First-principles data

r²SCAN run on triclinic Al1 N3 Sc1 Y1 (P1) finished: cell parameter a = 3.185 Å, cell length b = 5.529 Å, lattice parameter c = 8.405 Å